clean (110)-oriented RuAl surface, surface Ru atom (bonded to 6 Al and 4 Ru, and to Cl and Al of the adsorbate; 0.1 Å above the adsorbate-free surface's top heavy atom) beside reacted AlCl3 (split into AlCl2 (on Ru) and Cl (on Al and Ru)), coverage 1.00 per nm²
functional: RPBE ΔSCF on r2SCAN+rVV10 geometries
remark: its lab check passed, but had no case like this; other products may be lower
core-level Ru 3d5/2 binding-energy shift (relative to the substrate's own line): 0.11 eV

pristine Rh(111), Ru atom (in C5H5Ru; bonded to 5 C, and to 3 Rh of the surface) of the adsorbed product of the step RuCp2 → Ru(C5H5)* + C5H5*, coverage 1.01 per nm²
functional: RPBE ΔSCF on r2SCAN+rVV10 geometries
remark: not checked against measurements; the product may have lower forms; less sure for a transition metal in a compound
core-level Ru 3d5/2 binding-energy shift (relative to Ru bonded to 10 C in gaseous RuCp2, after adding the adsorbate-free surface's work function): -1.03 eV

bare NiSi(010), in the setting Pnma, whose b is the shortest axis, Ru atom (bonded to 4 O, and to Ni of the surface) of intact adsorbed RuO4, coverage 0.89 per nm²
functional: PBEsol ΔSCF on r2SCAN+rVV10 geometries
remark: not checked against measurements; the thin slab distorts; the surface is metastable, as it has a lower form; partly dissociated, with a bond stretched by over 18%; at best metastable, as a reacted form is lower; about the mean of a spin-split line; less sure for a transition metal in a compound
core-level Ru 3d5/2 binding-energy shift (relative to Ru bonded to 4 O in gaseous RuO4, after adding the adsorbate-free surface's work function): -9.43 eV

amorphous SiO2 with 4.1 OH per nm², Ru atom (in a molecule with no bond to the surface; bonded to 8 C) of intact adsorbed RuCpEt(CO)2, coverage 0.69 per nm²
functional: HSE06 ΔSCF on r2SCAN+rVV10 geometries
remark: not checked against measurements; one small patch, and a learned potential made the glass; the surface is metastable, as it has a lower form; less sure for a transition metal in a compound
core-level Ru 3d5/2 binding-energy shift (relative to Ru bonded to 8 C in gaseous RuCpEt(CO)2): -0.42 eV

pristine Mo(110), Ru atom (in C5H5Ru; bonded to 5 C, and to 4 Mo of the surface) of the adsorbed product of the step RuCp2 → Ru(C5H5)* + C5H5*, coverage 0.89 per nm²
functional: PBEsol ΔSCF on r2SCAN+rVV10 geometries
remark: not checked against measurements; the product may have lower forms; less sure for a transition metal in a compound
core-level Ru 3d5/2 binding-energy shift (relative to Ru bonded to 10 C in gaseous RuCp2, after adding the adsorbate-free surface's work function): -1.42 eV

Si(100)-(2×1), with one H on each dimer atom, Ru atom (in C7H10Ru; bonded to H and 5 C, and to 2 Si of the surface) of the adsorbed product of the step Si-H* + Ru(EtCp)(dmpd) → Si-Ru(EtCp)* + Hdmpd (dmpd = 2,4-dimethylpentadienyl), coverage 0.85 per nm²
functional: r2SCAN ΔSCF on r2SCAN+rVV10 geometries
remark: not checked against measurements; the product may have lower forms; less sure, as electrons probably drifted into a level that the hole pulls down; less sure for a transition metal in a compound
core-level Ru 3d5/2 binding-energy shift (relative to Ru bonded to 10 C in gaseous Ru(EtCp)(dmpd)): -0.91 eV
final-state (screening) part of the Ru 3d5/2 shift (relative to Ru bonded to 10 C in gaseous Ru(EtCp)(dmpd)): -1.83 eV

hydroxylated α-Al$_{2}$O$_{3}$(0001) (15.3 bridging OH/nm²), Ru atom (in C8H8O2Ru; bonded to 6 C, and to O of the surface) of the adsorbed product of the step Ru(chd)(CO)3 → Ru(chd)(CO)2* + CO (chd = 1,3-cyclohexadiene), coverage 0.73 per nm²
functional: r2SCAN ΔSCF on r2SCAN+rVV10 geometries
remark: not checked against measurements; the product may have lower forms; less sure for a transition metal in a compound
core-level Ru 3d5/2 binding-energy shift (relative to Ru bonded to 7 C in gaseous Ru(chd)(CO)3): -1.91 eV
initial-state part of the Ru 3d5/2 shift (relative to Ru bonded to 7 C in gaseous Ru(chd)(CO)3): -1.25 eV
final-state (screening) part of the Ru 3d5/2 shift (relative to Ru bonded to 7 C in gaseous Ru(chd)(CO)3): -0.66 eV

pristine Pt(111), Ru atom (in C10H9Ru; bonded to 10 C, and to Pt of the surface) of the adsorbed product of the step RuCp2 → C10H9Ru* + H* (RuCp2 dissociates at a C-H bond of a ring), coverage 0.94 per nm²
functional: RPBE ΔSCF on r2SCAN+rVV10 geometries
remark: not checked against measurements; the program warned about the relaxation's electronic state; the product may have lower forms; less sure for a transition metal in a compound
core-level Ru 3d5/2 binding-energy shift (relative to Ru bonded to 10 C in gaseous RuCp2, after adding the adsorbate-free surface's work function): 0.26 eV